Cs2PdSe2 in Cmc21 was studied in r²SCAN+rVV10, where its mass density equals 5.37 g/cm^3, its decomposition energy ΔEd (compound minus competing phases) equals 34 meV atom⁻¹ and its cohesive energy per atom equals 3.32 eV per atom.
Within an optimally tuned hybrid (PBE-based), CaPbF4 in Fd-3m, No. 227 is found to have a tuned fraction of short-range exact exchange of 44.0 % and a quadratic spread of the Wannier function used to tune the functional of 0.67 Å².
Within Boltzmann equation in PET-MAD, on a structure that the potential relaxed and DFT didn't, MgP4 in P21/c (temperature: 300) is found to have an average lattice thermal conductivity at room temperature from the Boltzmann transport equation with a machine-learned potential of 7.55 W m⁻¹ K⁻¹, a lattice contribution to the thermal conductivity at room temperature, maximum over all directions (Boltzmann transport, machine-learnt potential) of 8.93 W m⁻¹ K⁻¹, a lattice contribution to the thermal conductivity at room temperature, minimized over direction (Boltzmann equation, ML interatomic potential) of 6.00 W m⁻¹ K⁻¹, a κph anisotropy ratio (max/min, 300 K, MLFF + BTE) of 1.49, an isotropic average of κl at room temperature in the absence of isotopic disorder (MLFF-based Boltzmann transport calculation) of 7.63 W m⁻¹ K⁻¹ and a mean frequency-normalised phonon linewidth at room temperature from MLIP-based Boltzmann transport of 1.1 %.
Within HSE06, CsHg5Cl11 in C2/m, No. 12 is found to have a theoretical smallest direct band-gap energy Eg,dir of 4.18 eV.
Within r²SCAN+rVV10, strontium imide in Pnma, No. 62 is found to have a V/N of 14 Å³ per atom.
LiBiSe2 in P4/mmm, No. 123 was studied in r²SCAN+rVV10, where its magnetic moment per atom equals 0.0 μ_B/atom.
Within r2SCAN, Sc2ZrO5 in Cmcm is found to have an ε(0) of 14.
Y2PI2 in R-3m, No. 166 was studied in PBEsol, where its product λ⟨ω²⟩ of EPC constant and mean square phonon frequency equals 93 meV² and its ω_log equals 17.0 meV.